Simulation summary

Formula, Space group, Theory, Average electron effective mass [m₀]
monoclinic C12H16ClN, "P21, monoclinic", r2SCAN+rVV10, 11.00
monoclinic YAlSe3, "Pm, monoclinic", r2SCAN+rVV10, 0.56
CsRbTlSb, Imm2, r2SCAN+rVV10, 0.72
Ag5CuF8, I-4, r²SCAN, 13.00
triclinic C7H14N2O4, "P-1, triclinic", r2SCAN+rVV10, 6.30
orthorhombic ordered Rb0.5K0.25Li0.25Br, "Imma, orthorhombic", r2SCAN+rVV10, 0.39
triclinic C32H24Br4N8O10Zn, "P-1, triclinic", r2SCAN+rVV10, 4.30
monoclinic IrBr2Cl, "C2/m, monoclinic", r2SCAN+rVV10, 1.60
Ba2Mo3O10, C2/m, r2SCAN+U, 4.90
trigonal CaPaUS6, "P-31c, trigonal", r2SCAN+rVV10, 12.00
LaMgH5, Cmcm, r²SCAN, 0.55
triclinic C16H15CdClN2O2S, "P-1, triclinic", r2SCAN+rVV10, 8.60